r2SCAN with spin–orbit coupling gives CrO3Rb2 (C2/c, no. 15) a magnetocrystalline anisotropy coefficient of 0.027 MJ/m³ and a magnetic anisotropy energy (MAE) of 0.017 meV per magnetic atom.

r2SCAN with spin–orbit coupling predicts that Cr2PtTe6 (P-31m, no. 162) has a magnetocrystalline anisotropy coefficient of -3.25 MJ/m³ and a magnetic anisotropy energy (MAE) of -2.4 meV per magnetic atom.

HSE06 with spin–orbit coupling gives holes in the valence band of As2Fe (Pnnm, no. 58) a thermoelectric power at 600 K and a carrier density of 1e+20 cm⁻³ of 270 μV K⁻¹ and a thermoelectric power at 600 K and a carrier density of 1e+21 cm⁻³ of 147 μV K⁻¹.

r2SCAN gives Cr2Ir2Ni5 (P-1, no. 2) an Ir quadrupolar coupling constant C_Q (absolute value) of 139 MHz and a highest pure quadrupole resonance frequency of iridium of 73.3 MHz.

r2SCAN predicts that AsAu2Na4P (Amm2, no. 38) has a main component V_zz of the EFG tensor at Au of -49.1 ×10²¹ V/m², an EFG asymmetry parameter η at the Au site of 0.46, an Au quadrupolar coupling constant C_Q (absolute value) of 649 MHz and a highest pure quadrupole resonance frequency of gold of 335 MHz.

r2SCAN predicts that gold-197 Mössbauer spectra of AuCa2Zn2 (C2/m, no. 12) has a gold quadrupole splitting Δ of 1.42 mm/s, a main component V_zz of the EFG tensor at Au of 11.9 ×10²¹ V/m² and an EFG asymmetry parameter η at the Au site of 0.88.

r2SCAN with spin–orbit coupling gives SrLaFeO4 (I4mm) a magnetocrystalline anisotropy coefficient of 0.14 MJ/m³ and a magnetic anisotropy energy (MAE) of 0.080 meV per magnetic atom.

r2SCAN predicts that SrIr2Zn2 (I4/mmm) has a main component V_zz of the EFG tensor at Ir of 10.3 ×10²¹ V/m² and an EFG asymmetry parameter η at the Ir site of 0.00.

r2SCAN with spin–orbit coupling gives Pt2Rh (I4/mmm, no. 139) a magnetocrystalline anisotropy coefficient of -4.19 MJ/m³ and a magnetic anisotropy energy (MAE) of -1.2 meV per magnetic atom.

r2SCAN gives Sr3Ru2O9 (P-1) a hole effective density of states (Nv) at 300 K of 2.5e+20 cm^-3, an energy separation to the next valence band of the same spin of 0.01 eV and a separation of the valence-band edges of the two spin channels of 0.15 eV.

r2SCAN predicts that gold-197 Mössbauer spectra of AuF6Ir (P-1, no. 2) has a gold quadrupole splitting Δ of -1.89 mm/s, a main component V_zz of the EFG tensor at Au of -17.3 ×10²¹ V/m² and an EFG asymmetry parameter η at the Au site of 0.42.

r2SCAN gives LuPt2Si (Pnma) an EFG asymmetry parameter η at the Si site of 0.14.

r2SCAN+rVV10 shifted to the HSE06 gap gives Cl2PtSe2 (C2/m, no. 12) an α_dir(589 nm) of 20 per μm.

r2SCAN with spin–orbit coupling predicts that ZrCrAl (Imma) has an orbital magnetic moment of zirconium with spins along the b axis of -0.023 μB, an orbital magnetic moment of chromium with spins along the b axis of -0.019 μB, an orbital moment of Zr for c-axis magnetisation of -0.018 μB and an orbital moment of Cr for c-axis magnetisation of -0.019 μB.

HSE06 gives Zr substituting for Sc (ZrSc) in BiScTe3 (R3m, no. 160) a (+/0) donor level above the valence band of 0.92 eV and a (+/0) donor level below the conduction band of 0.37 eV.

r2SCAN gives Sc6RhAg (I4/mmm) an average QTAIM charge of Sc of 0.70 e.

r2SCAN with spin–orbit coupling gives CoFeSc4 (P4/mmm, no. 123) an orbital moment of Fe for c-axis magnetisation of 0.048 μB and an orbital moment per Fe atom (M ∥ a) of 0.050 μB.

r2SCAN predicts that BaHgPdF6 (C2) has a main component V_zz of the EFG tensor at Hg of -34.3 ×10²¹ V/m² and an EFG asymmetry parameter η at the Hg site of 0.22.

r2SCAN gives Au2CoLa6 (P21/c, no. 14) an Au quadrupolar coupling constant C_Q (absolute value) of 153 MHz and a highest pure quadrupole resonance frequency of gold of 85.1 MHz.

HSE06 with spin–orbit coupling gives perovskite CaS3Zr a σ_aa/τ at zero doping and T = 900 K of 2.9e-05 ×10¹⁸ per Ω m s, a b-axis electrical conductivity per relaxation time σ/τ of the undoped material at 900 K of 3.9e-05 ×10¹⁸ per Ω m s and an intrinsic c-axis conductivity per unit relaxation time (σ_c/τ) at T = 900 K of 2.4e-05 ×10¹⁸ per Ω m s.

HSE06 with spin–orbit coupling gives electron carriers in AgO8S2Sc (C2/m, no. 12) a thermoelectric power at 900 K and a carrier density of 1e+18 cm⁻³ of -790 μV K⁻¹, a thermoelectric power at 900 K and a carrier density of 1e+19 cm⁻³ of -592 μV K⁻¹, a thermoelectric power at 900 K and a carrier density of 1e+20 cm⁻³ of -394 μV K⁻¹ and a thermoelectric power at 900 K and a carrier density of 1e+21 cm⁻³ of -199 μV K⁻¹.

r2SCAN with HSE06 band edges gives Sb substituting for Ge (SbGe) in GeO14Ti3Y4 (R-3m, no. 166) (growth conditions most conducive to defect formation) an energy of defect formation with the Fermi level at the gap centre of -0.94 eV.

r2SCAN predicts that CoNbPt2 (P4/mmm, no. 123) has a main component V_zz of the EFG tensor at Pt of -1.89 ×10²¹ V/m² and an EFG asymmetry parameter η at the Pt site of 0.11.

HSE06 predicts that C on N's site next to O on N's site in Si2N2O (Cmc21) (remark: C_N–O_N(0) is lower with its parts further apart) has a complex binding energy (E_F at midgap, energy released on pairing) of 0.95 eV and a complex binding energy (neutral defects, energy released on pairing) of 2.93 eV.

r2SCAN+rVV10 with HSE06 band edges gives the cubic PbTe(100)/rhombohedral Ba2PCl(10-14) heterojunction (remark: this method missed its lab check) a conduction band offset ΔE_c (positive if lower in Ba2PCl) of -0.80 eV.

r2SCAN gives C3FeN3Sr3 (P-3, no. 147) a Fe 3d PDOS per atom integrated over occupied states of 6.9, a centroid of the occupied Fe 3d PDOS (E_VBM = 0) of -1.95 eV, a C 2p PDOS per atom integrated over occupied states of 2.9, a centroid of the occupied C 2p PDOS (E_VBM = 0) of -5.31 eV, a N 2p PDOS per atom integrated over occupied states of 4.1 and a centroid of the occupied N 2p PDOS (E_VBM = 0) of -4.97 eV.

r2SCAN+rVV10 gives bixbyite Gd2O3(110)/rhombohedral LiTaO3(11-20) an interface dipole potential step ΔV of -1.71 eV.

r2SCAN gives Ba6RhAu2In (R3) a maximum ρλ over the transport axes of 114 ×10⁻¹⁶ Ω m² and a spin polarization of the current of -40 %.

r2SCAN with spin–orbit coupling gives CsGdS4 (P4/nbm, no. 125) a magnetocrystalline anisotropy coefficient of 0.037 MJ/m³ and a magnetic anisotropy energy (MAE) of 0.035 meV per magnetic atom.

r2SCAN with spin–orbit coupling predicts that MoSe2Cl12 (Fdd2) has an orbital moment of Mo for c-axis magnetisation of -0.112 μB and an orbital moment per Mo atom (M ∥ a) of -0.073 μB.

r2SCAN predicts that AlH3V3 (Pm-3n, no. 223) has a distance to the convex hull of 3 meV/atom.

r2SCAN with spin–orbit coupling gives holes in the valence band of double perovskite InO6Sr2Ta a maximum power factor divided by relaxation time at 300 K of 24 ×10¹⁰ W/(m K² s), a maximum power factor divided by relaxation time at 600 K of 29 ×10¹⁰ W/(m K² s) and a maximum power factor divided by relaxation time at 900 K of 30 ×10¹⁰ W/(m K² s).